[r2SCAN shifted to the HSE06 gap] NaB₄O₈H₅F₂ (P-1): n(0) = 1.44, ε∞ = 2.09, index of refraction n for 589 nm light = 1.45, Δn(λ → ∞) = 0.105, birefringence (λ = 589 nm) = 0.107, Abbe number = 93
[DFT-r2SCAN] AgBaSi (P2₁3): interband imaginary permittivity ε″ at 0.5 eV = 62, interband imaginary permittivity ε″ at 0.75 eV = 38, interband imaginary permittivity ε″ at 1 eV = 6.3, interband imaginary permittivity ε″ at 1.25 eV = 6.0, interband imaginary permittivity ε″ at 1.5 eV = 14, interband imaginary permittivity ε″ at 2 eV = 16
[DFT-r2SCAN] Hf₂Na₅F₁₃ (C2/m): rate of change of the band gap with pressure = 68.6 meV/GPa, calculated ∂Eg/∂(ln V) = -3.57 eV, calculated rate of change of the minimum vertical gap with the natural logarithm of volume = -3.61 eV, B = 52.0 GPa
[DFT-r2SCAN] Ru₂Ca₃Ge₇ (Cmmm): plasma frequency = 4.02 eV, rms Fermi velocity ⟨v_F²⟩^(1/2) = 5.55 ×10⁵ m/s, interconnect figure of merit ρλ = 17.7 ×10⁻¹⁶ Ω m², lowest free-carrier plasma energy = 2.38 eV, maximum plasma frequency = 4.80 eV, ρ0λ along the best axis = 12.2 ×10⁻¹⁶ Ω m²
[DFT-r2SCAN] CuMgP (P-62m): C_abs/V of a small sphere in water (400–700 nm) = 4.6 μm²/μm³, C_abs/V of a small sphere in water (700–1350 nm) = 0.28 μm²/μm³
[DFT-r2SCAN] Zn₂Pd₃Zr₂ (C2/m): unscreened Drude plasma energy = 3.61 eV, lowest principal unscreened plasma frequency = 3.27 eV, lowest plasmon energy = 12.40 eV, plasmonic quality factor −ε1/ε2 at 633 nm = 0.04, total solar absorptance of an opaque surface = 41 %, visible light transmission (VLT) through a 10 nm film = 29 %
[r2SCAN+SOC] orthorhombic GaLaO₃: hole-band spin splitting = 0.00 meV, linear-in-k valence-band spin-splitting parameter = 0.00 eV Å, conduction-band spin splitting = 0.00 meV, spin-splitting strength α in the conduction band = 0.00 eV Å
[r2SCAN+SOC] α-BiB3O6 (C2): hole-band spin splitting = 44 meV, linear-in-k valence-band spin-splitting parameter = 0.37 eV Å, conduction-band spin splitting = 170 meV, spin-splitting strength α in the conduction band = 0.69 eV Å
[DFT-r2SCAN] Ir₄Sc₄Y₃ (Immm): elastic constant C44 = 27.4 GPa, elastic constant C55 = 36.7 GPa, elastic constant C66 = 49.0 GPa
[r2SCAN+rVV10] TiMn₂Se₃ (Pm): minimum Ti–Se interatomic distance = 2.49 Å, minimum Mn–Se interatomic distance = 2.50 Å
[DFT-r2SCAN] YSbF₈ (P2₁/m): elastic constant C44 = 19.4 GPa, elastic constant C55 = 26.2 GPa, elastic constant C66 = 24.6 GPa, elastic constant C15 = 1.5 GPa, elastic constant C25 = 0.3 GPa, elastic constant C35 = 3.5 GPa
[r2SCAN+rVV10] AgTl₄Na₃I₈ (R-3m): average partial charge on sodium by Bader partitioning = 0.86 e, average partial charge on thallium by Bader partitioning = 0.58 e, average partial charge on silver by Bader partitioning = 0.43 e, average partial charge on iodine by Bader partitioning = -0.67 e